First-principles data

## monoclinic gallium oxide, Mn atom occupying a Ga lattice site, charge +1, spin 3/2, on the Ga site with 6 O at a mean 2.00 Å, about Cs symmetry, nucleus: Mn with 6 O at 1.87 to 1.97 Å, part of the defect and with the most spin
r2SCAN on HSE06 geometries results
remark: not checked against measurements
quadrupole coupling eQVzz/h of ⁵⁵Mn: 10.4 MHz

## InGaZnO4 (IGZO) [P2/m, No. 10], Mn atom occupying a Ga lattice site, Ga and Zn ordered in rows, charge +1, spin 3/2, about Cs symmetry, nucleus: Mn with 5 O at 1.78 to 2.02 Å, part of the defect and with the most spin
r2SCAN on HSE06 geometries results
remark: not checked against measurements
quadrupole coupling eQVzz/h of ⁵⁵Mn: 36.2 MHz

## β-silicon nitride, Mn atom occupying a Si lattice site, charge -1, spin 2, about Cs symmetry, nucleus: Mn with 4 N at 1.85 to 1.93 Å, part of the defect and with the most spin
DFT-HSE06 results
remark: not checked against measurements; the sign means little, as η is near 1
quadrupole coupling eQVzz/h of ⁵⁵Mn: 89.9 MHz
field-gradient asymmetry η: 0.97

## baddeleyite-type hafnium oxide, Mn atom occupying a Hf lattice site, charge +2, spin 5/2, about C1 symmetry, nucleus: Mn with 6 O at 1.83 to 2.05 Å, part of the defect and with the most spin
DD-PBE0 on HSE06 geometries results
remark: not checked against measurements
quadrupole coupling eQVzz/h of ⁵⁵Mn: 30.6 MHz